{"formula": "O vacancy with added 2 F near the interface of SiO2 on Si0.75Ge0.25(001) strained to Si", "case": "1.8 Å into the amorphous SiO2 from interface 1", "xc": "DFT-HSE06", "remark": "one site in one model; its depth differs with its charge; not checked against measurements", "binding energy (positive if bound) relative to 2 separate atoms of interstitial F 5.3 Å into the amorphous SiO2 (Fermi level at the VBM of Si0.75Ge0.25) [eV]": 4.92, "binding energy (positive if bound) relative to 2 separate atoms of interstitial F 5.3 Å into the amorphous SiO2 (Fermi level at mid-gap of Si0.75Ge0.25) [eV]": 4.01, "binding energy (positive if bound) relative to 2 separate atoms of interstitial F 5.3 Å into the amorphous SiO2 (Fermi level at the CBM of Si0.75Ge0.25) [eV]": 3.10}
{"formula": "an O vacancy with added 2 F near the interface of nitrided SiO2 on the polar faces of 4H-SiC", "case": "0.9 Å into the amorphous SiO2 from interface 1, the Si face, (0001), of 4H-SiC against nitrided SiO2", "xc": "DFT-r2SCAN", "remark": "one site in one model; not checked against measurements", "binding energy (positive if bound) relative to 2 separate atoms of interstitial F 5.3 Å into the amorphous SiO2 (Fermi level at the VBM of 4H-SiC) [eV]": 7.64, "binding energy (positive if bound) relative to 2 separate atoms of interstitial F 5.3 Å into the amorphous SiO2 (Fermi level at mid-gap of 4H-SiC) [eV]": 5.04, "binding energy (positive if bound) relative to 2 separate atoms of interstitial F 5.3 Å into the amorphous SiO2 (Fermi level at the CBM of 4H-SiC) [eV]": 2.43}